Computed values

At the DFT (r2SCAN) level, an O atom (bonded to 4 In; 2.63 Å from the defect) at an O vacancy holding two H (charge 0; as two H on metals; the missing O was bonded to 3 In and 1 Ga; nearest metals In at 2.1 Å, Ga at 2.2 Å, In at 2.4 Å, In at 2.4 Å and Ga at 3.7 Å) in amorphous InGaZnO_x (In/Ga/Zn molar ratio 3/2/1) (remark: such values missed their lab check; a learned potential made the glass; the sign means little, as η is near 1) shows a C_Q(¹⁷O) of 1.84 MHz and a quadrupole asymmetry parameter η of 0.98.
According to r2SCAN molecular dynamics, the recoil ejection of F from the surface of GaN(0001) with θ(F) = 3/4 ML, 1 ML being one per top Ga (kick along the outward normal to the F atom, which has 1 F-Ga bond to the surface and is outermost, 1.05 nm² cell at 0 K, one trajectory after a recoil of 5.735 eV) has a kinetic energy of F along the surface normal at t = 7.38 fs of 4.35 eV, a kinetic energy of F along the surface normal at t = 16.32 fs of 2.73 eV, a kinetic energy of F along the surface normal at t = 25.64 fs of 1.76 eV, a kinetic energy of F along the surface normal at t = 39.69 fs of 1.14 eV and a kinetic energy of F along the surface normal at t = 56.3 fs of 0.81 eV.